Calculated properties

rhombohedral LiSbSe2 in R-3m, rhombohedral / DFT-HSE06 / calculated bandgap 1.02 eV
monoclinic Ag5Te2Se in C2/c, monoclinic, +2.4% biaxial strain in the (001) plane / DFT-r2SCAN / V/N 27.1 Å^3/atom